Computed values

At the r2SCAN+U level, SrCrO2 (P4/mmm, No. 123) shows a ΔEf of -2.53 eV per atom.
According to r2SCAN, NaRhSe2 (R-3m) has a ΔEf of -0.83 eV per atom.
At the PBE level, RbMo3S3 (P63/m) shows a ΔEf of -0.83 eV per atom.
According to r2SCAN+U, Co2Al3F15 (P2/m, No. 10) has a ΔEf of -3.15 eV per atom.
According to PBE, TiNbVMo (F-43m, No. 216) has a ΔEf of -0.01 eV per atom.
According to HSEsol, Sr3Bi2Si3O12 (P-3, No. 147) has a ΔEf of -2.65 eV per atom.
Measurements on ZnSiO3 (phase not stated) find a formation enthalpy of -294.6 kcal/mol (298 K). At the r2SCANh level, ilmenite-type zinc metasilicate (R-3, No. 148) shows a ΔEf of -2.41 eV per atom.
As measured, TiNi3 (hexagonal, P63/mmc) has a formation enthalpy of -33.5 kcal/mol (298 K). At the r2SCAN level, eta-TiNi3 (P63/mmc) (no spin) shows a ΔEf of -0.47 eV per atom.
At the r2SCAN level, Sr3MnS5 (P63/m, No. 176) shows a ΔEf of -1.79 eV per atom.
At the r2SCAN level, Mg2OsIr3 (P63/mmc) (no spin) shows a ΔEf of -0.23 eV per atom.
According to r2SCAN, Ca3Zn7Si5 (I4mm, No. 107) has a ΔEf of -0.32 eV per atom.
At the r2SCAN level, MnNiAl2 (I4/mmm, No. 139) shows a ΔEf of -0.42 eV per atom.
According to PBE, Rb5GaSe4 (Cmc21, No. 36) (NM calculation) has a ΔEf of -1.06 eV per atom.
At the r2SCAN level, Mn6CoZnC2 (Fm-3m, No. 225) shows a ΔEf of -0.04 eV per atom.
According to r2SCAN+U+rVV10, Mn(BF4)F2 (P21) has a ΔEf of -2.83 eV per atom.
According to r2SCAN, CuCdFe4O8 (Cm, No. 8) has a ΔEf of -1.42 eV per atom.
According to r2SCAN+U, NiTcO3 (R3, No. 146) has a ΔEf of -1.52 eV per atom.
At the r2SCAN+rVV10 level, Th3HfSb5 (P63/mcm, No. 193) shows a ΔEf of -0.95 eV per atom.
At the PBE level, YAlGe (Cmcm) shows a ΔEf of -0.67 eV per atom.
According to r2SCAN, LiLuSi (P-62m, No. 189) has a ΔEf of -0.63 eV per atom.
At the r2SCAN level, Rb2Mo3Se7 (P321) shows a ΔEf of -0.84 eV per atom.
According to optB88-vdW, Tl2BaTe2 (R-3m, No. 166) has a ΔEf of -0.93 eV per atom.
According to r2SCAN+rVV10, CaBiO2I (P21/m, No. 11) has a ΔEf of -2.02 eV per atom.
At the r2SCAN level, Li8Fe3Pd9 (Pmmm) shows a ΔEf of -0.31 eV per atom.